Calculated properties

* ordered W₀.₅Mo₀.₅Se₀.₇₅S₀.₂₅Te, 2D form: DFT (PBE) enthalpy of mixing from the two-dimensional end members WMoS₂Te₂ and WMoSe₂Te₂ of the same structure type -1.434 meV per atom